Simulation summary

With r2SCAN+U, we obtain for F6Rb2W (P-3m1) an E_form of -2.97 eV per atom.

With r2SCAN+U, we obtain for chromium potassium sulfate (P-3) an E_form of -1.93 eV per atom. Experimentally, KCr(SO4)2 (phase not stated) has a formation enthalpy of -562 kcal/mol, or -2.03 eV/atom (298 K).

Calculations on Cl4CoCs (C2/c) with r2SCAN+rVV10 yield an E_form of -1.36 eV per atom.

With DFT (r2SCAN), we obtain for CaY2I6 (C2/m) an E_form of -1.59 eV per atom.

Calculations on I6MnTc (P-62m) with r2SCAN+U+rVV10 yield an E_form of -0.41 eV per atom.

Calculations on H4LiV (P4/mmm) with DFT (r2SCAN) yield an E_form of -0.30 eV per atom.

Calculations on AsCs2NiSb (Ama2) with DFT (r2SCAN) yield an E_form of -0.51 eV per atom.

Calculations on AlAs3Ca3 (Pnma) with r2SCAN+rVV10 yield an E_form of -1.27 eV per atom.

Calculations on Ca5Sb2Sn (Pnma) (spin-restricted) with r2SCAN+rVV10 yield an E_form of -1.03 eV per atom.

With DFT-PBE, we obtain for Cs2SbCl6 (Fm-3m) an E_form of -1.43 eV per atom.

With r2SCAN+U, we obtain for Fe7O16V3 (Cm) an E_form of -1.89 eV per atom.

Calculations on Ni7O8 (Fm-3m) with DFT (r2SCAN) yield an E_form of -1.16 eV per atom.

With r2SCAN+rVV10, we obtain for Mg6Bi2PN (Fm-3m) an E_form of -0.59 eV per atom.

Calculations on Ba2CdO2S (P63mc) with DFT (r2SCAN) yield an E_form of -2.15 eV per atom.

With DFT (r2SCAN), we obtain for GaNi2 (P63/mmc) (spin-restricted) an E_form of -0.30 eV per atom.

Calculations on K2Mn3S4 (Ibam) with r2SCAN+rVV10 yield an E_form of -1.30 eV per atom.